DFT results

Compound & Space group & System & Theory & Remark & Result \\
\hline
MgScGaO4 & Imma, #74 & - & r2SCAN & - & lowest optical phonon at the zone centre (negative if imaginary) 151.6 cm⁻¹; mean lattice thermal conductivity at 300 K 28.96 W/(m K); mean lattice thermal conductivity at 300 K with a single isotope of each element 29.26 W/(m K) \\
In4AlP2As3 & R3m, #160 & - & PBEsol & - & elastic Debye temperature 280.5 K \\
InGa3AlAs2Sb3 & Cm, #8 & - & TASK & - & theoretical band gap 0.94 eV \\
NaAlS2 & R3m & - & PBEsol & - & bulk modulus 63 GPa \\
TaRu2Si & P4/mmm, #123 & - & r2SCAN & - & density of states within about 0.2 eV of the Fermi level 0.602 states/eV per atom; mean Fermi velocity 4.789 10⁵ m/s; Drude plasma energy (mean over directions) 5.865 eV; Drude plasma energy (in the basal plane) 6.757 eV; Drude plasma energy (along c) 3.445 eV; resistivity times mean free path, ρλ (mean over directions) 8.801 10⁻¹⁶ Ω m² \\
MgY4Se7 & Cm, #8 & - & GW (G₀W₀@PBEsol) & - & theoretical band gap 1.43 eV \\
Ba3HfZr2O9 & P-3m1 & +2.25% shear strain between [0001] and [11-20] & GW (G₀W₀@r2SCAN) & - & theoretical band gap 4.84 eV \\
Ta5Al & Cmmm, #65 & - & PBEsol & - & formation energy -0.06 eV per atom \\
NbPdGe & P-6m2, #187 & - & r2SCAN & - & density 9.527 g/cm³; mean distance to the nearest neighbour 2.630 Å; lattice constant a 4.327 Å; lattice constant c 2.923 Å; mean distance from the Nb site to its 14 nearest neighbours 2.899 Å \\
Cu3In2 & P-3m1, #164 & - & PBEsol & - & bulk modulus 102 GPa \\
MoCr2Al & Fm-3m & - & PBEsol+DMFT & - & largest lasting moment of a d shell in the paramagnet 1.157 μB; largest instantaneous moment of a d shell 2.326 μB; mass enhancement of the quasiparticles 2.295 \\
Ca2HfS4 & I4/mmm, #139 & - & PBEsol & - & volume 23.7 Å³ per atom \\
Mg2Rh4AlSi & P4/mmm, #123 & - & r2SCAN & - & resistivity from phonons at 300 K (in the basal plane) 3.291 μΩ cm; resistivity from phonons at 300 K (along c) 3.525 μΩ cm; electron-phonon coupling constant λ 0.066; electrons' mean free path at 300 K 61.42 nm \\
BaScGa & P4/nmm & - & r2SCAN & - & density of states within about 0.2 eV of the Fermi level 0.318 states/eV per atom \\
Ca2SeF2 & P-3m1, #164 & - & SevenNet-0 (machine-learned potential) & - & volume 19.0 Å³ per atom \\
Ti3Pt3Ge2C & I-4m2, #119 & - & PET-OMAD-S (machine-learned potential) & - & bulk modulus 170 GPa \\
B5N4As & I-4, #82 & - & GLLB-SC & - & theoretical smallest direct gap 4.960 eV \\
CdIn2SiAs3P & Cm, #8 & - & optB88-vdW & doubtful: it includes the strain energy of another functional's geometry & energy of mixing from CdIn2SiAs4 and CdIn2SiP4 in the I-42m structure 3.334 meV/atom \\
YIn3N4 & P-43m & - & r2SCAN & doubtful & static dielectric constant 12.2 \\
B2Sc3N5 & R3m, #160 & - & PBEsol & doubtful & mean electron effective mass 1.61 electron masses \\
NaSr2Nb3O10 & P4/mmm & - & HSE06 & - & theoretical band gap 2.93 eV \\
KCu3O2 & P-3m1, #164 & lattice parameters set to RbCu3O2 values & PBE0-1/3 & - & theoretical smallest direct gap 4.123 eV \\
ordered Hf0.75Zr0.25 & Pmm2, #25 & lattice parameters set to Sc3Zr values & r2SCAN & - & resistivity at 300 K 38.5 μΩ cm \\
CaMgSF2 & P4mm, #99 & - & LDA & - & theoretical band gap 3.23 eV \\
Ba3Hf2S7 & I4/mmm & - & PET-OMat-S (machine-learned potential) & - & volume 26.8 Å³ per atom \\
CdIn2SnAs4 & I-42m, #121 & - & LDA & - & volume 27.1 Å³ per atom \\
VSbO5 & P4/nmm, #129 & - & rVV10 & doubtful: it relaxed to a cell whose proportions differ from the given one's by over 8% & hole mass (harmonic mean over directions) 1.672 m_e; shear modulus (Hill average) 35.59 GPa; Young's modulus (Hill average) 91.61 GPa; elastic constant C11 176.4 GPa; elastic constant C12 93.17 GPa \\
Ti3Zn2Ga & Cmmm, #65 & - & r2SCAN+D3(BJ) & - & density of states within about 0.2 eV of the Fermi level 0.848 states/eV per atom \\
cubic CsPbF3 & Pm-3m & - & PBEsol & - & theoretical band gap 2.62 eV \\
AgCu2AuSn2 & I4mm, #107 & under +1.8% shear between [110] and [001] & r2SCAN+SOC & - & density of states within about 0.2 eV of the Fermi level 0.301 states/eV per atom \\
RbNa2H3 & Immm, #71 & +1.5% uniaxial deformation along [001] & r2SCAN0 & - & theoretical band gap 5.03 eV \\
ZnPtAs & F-43m, #216 & - & HSE03+SOC & - & lowest optical phonon at the zone centre (negative if imaginary) 129.6 cm⁻¹ \\